Computed values

When TaVN (P3m1) is calculated with PBE, the resistivity–mean free path product in the basal plane is 10.56 10⁻¹⁶ Ω m² and the ρλ along the c-axis is 9.458 10⁻¹⁶ Ω m². When Cd4Mn2Se3Te3 (Pm) is calculated with PBE, the ΔH_f is -0.42 eV/atom. We ran LDA on WC-type NbN (P-6m2) (remark: without LO-TO splitting) and found that its highest Γ-point phonon frequency is 563 cm-1. We ran rigid-ion Morse (force field) on Ba2SrTi3O9 (Amm2) (remark: doubtful) and found that its volume is 12.6 Å³ per atom. When Cd8S2Se3Te3 (Pmm2, No. 25) is calculated with SevenNet-l3i5 (machine-learned potential) (remark: without LO-TO splitting), the highest Γ-point phonon frequency is 256 cm-1. We ran PBEsol on GeSc2SeTe3 (Imm2, No. 44) (ε_[001] = +0.75%, uniaxial) (remark: doubtful: the gap is so narrow that the bands may be crossed or inverted) and found that its calculated energy band gap is 0.10 eV. We ran PBEsol on Ga2LuAlO6 (R3) and found that its ΔH_f is -2.57 eV/atom. We ran PBEsol on AgIn (P-3m1, No. 164) (biaxially strained by +1% in the (0001) plane) and found that its volume is 20.8 Å³ per atom. When Si7C4Ge3 (Imm2) (-3.6% biaxial strain in the (001) plane) is calculated with LAK, the DOS near E_F (about ±0.4 eV) is 0.157 states/eV per atom. When PtCoNi6 (R-3m) is calculated with PBEsol, the ΔH_f is 0.09 eV/atom. We ran MACE-MPA-0+D3(BJ) (machine-learned potential) on K3Ca2SbO6 (Fddd, No. 70) and found that its ΔH_f is -2.30 eV/atom. We ran EAM (force field) on L10 CoPt (P4/mmm, No. 123) and found that its lowest Γ-point phonon frequency excluding acoustic modes (imaginary reported as negative) is 171.5 cm-1.